Task: estimate the collision-limit rate theory on CCSD(T)//ωB97X-D3(BJ) result for the gas-phase protolysis Ga(NH2)F2 + NH3 → Ga(NH2)2F + HF (remark: the same calculation in ωB97M-V missed its lab check on rates; no saddle was found, and the real rate may be far lower; the pair may be trapped as a complex).
Answer: log10 of the upper-bound bimolecular rate constant in cm³/(molecule·s) at 100 °C (high-pressure limit) -14.1, log10 of the upper-bound bimolecular rate constant in cm³/(molecule·s) at 200 °C (high-pressure limit) -12.9, log10 of the upper-bound bimolecular rate constant in cm³/(molecule·s) at 300 °C (high-pressure limit) -12.1 and log10 of the upper-bound bimolecular rate constant in cm³/(molecule·s) at 400 °C (high-pressure limit) -11.5

Q: What does a mean-field microkinetic model on optB88-vdW//rev-vdW-DF2 (worse than guessing on published processes) give for thermal atomic layer deposition of Mo5Si3 from MoF6, followed by SiH4 and then H2, on the Si-terminated Mo5Si3(110) surface (doses: 10 Pa for 2 s then 100 Pa for 10 s then 100 Pa for 10 s, with 5 s purges) (remark: this model missed its lab check; some by-products' volatility is assumed; saturation is unsure, as dense layers rebuild the surface; no growth of Mo5Si3; that may be false, as this functional puts deposition too far uphill)?
A: The net Mo deposition per ALD cycle at 100 °C is 0.00 atoms/nm² and the net Si deposition per ALD cycle at 100 °C is 0.00 atoms/nm².

Task: estimate the ωB97X-D3(BJ) result for the gas-phase reaction MoH2Cp2 + Si(OH)(CH3)(OSiH3)2 → MoH(OSi(CH3)(OSiH3)2)Cp2 + H2 (second reactant: a molecular model of a silanol beside a methyl; surface modeled: a low-k organosilicate).
Answer: ΔS_rxn at 298 K and 1 bar -93.6 J/(mol K) and ΔZPVE from reactants to products -13.5 kJ mol⁻¹

Q: What does ωB97M-V/SMD//B3LYP-D4 give for hydrolysis of GeH2(OH)–SiH3 (a cluster mimicking SiGe) at the Ge–Si bond promoted by H3PO4(aq) (3 additional explicit water molecules, 1 M etchant, direct pathway without adduct formation) (remark: this method missed its lab check)?
A: The reactant-complex free energy at 25 °C, referenced to the free reactants is 24.2 kJ mol⁻¹, the ΔG‡(TS1) from separated reactants for Ge–O formation, Ge–Si cleavage and H transfer at 25 °C is 171.8 kJ mol⁻¹, the ΔG of the intermediate vs. separated reactants (bond broken, new group bound to the center, 25 °C) is 164.5 kJ mol⁻¹, the Gibbs free energy of TS2 (3 H transfers) relative to the separated reactants at 25 °C is 167.2 kJ mol⁻¹ and the Gibbs free energy of the product complex relative to the separated reactants at 25 °C is -1.5 kJ mol⁻¹.